Computed values

When the gas-phase reaction MoO2(iPr-amd)2 + H2 → MoO2H(iPr-amd) + HiPr-amd (iPr-amd: N,N'-diisopropylacetamidinato) is calculated with PBE0-D3(BJ) (remark: not checked against measurements), the one-step enthalpic barrier at 298 K, measured from the isolated reactants is 124.7 kJ mol⁻¹ and the entropic term ΔS‡ of the one-step barrier at 298 K and 1 bar, measured from separated reactants is -134 J/(mol K).